DFT results

DFT (LDA) gives the (110) surface of YScN2 (P4/mmm) (4.7 Å film) an ionization potential of 3.17 eV.
DFT (PBE) predicts that a (11-20) slab of ordered In0.5Ga0.5As (P3m1, no. 156) (10.5 Å film) has a surface energy γ of 0.38 J/m^2.
DFT (PBEsol) predicts that C incorporated on the As sublattice (next to 2 Ga and 2 In) in InGa3As3Sb (Cm, no. 8) (8.33% C) has a lattice parameter a of 13.62 Å, a b-axis length of 4.088 Å, a c of 7.133 Å, an average of the 4 shortest interatomic distances from the doping site of 2.093 Å and a change in cell volume per atom of -3.895 %.
DFT (PBE) gives F incorporated on the O sublattice (next to 1 Mg and 3 Zn) in ordered Mg0.5Zn0.5O (P3m1, no. 156) (16.7% F) a calculated max. energy gap near EF of 1.635 eV and a calculated HOMO-LUMO energy gap ΔEHL of 0.000 eV. Experimentally, Mg0.5Zn0.5O (alloy) has a band gap of 4.5 eV (film, metastable solid solution).